Calculated properties

Compound  Symmetry  Case  Method  Mean separation ⟨d⟩ between zirconium and its 6 closest neighbors [angstrom]  Mean separation ⟨d⟩ between hafnium and its 6 closest neighbors [angstrom]
HfZrSn2S8  P21/m  superlattice with 2/2 periodicity  r²SCAN+D3(BJ)  2.574  2.553
HfZrTi2Se2Te6  Pm  superlattice with 1/1 periodicity  r²SCAN+D3(BJ)  2.842  2.819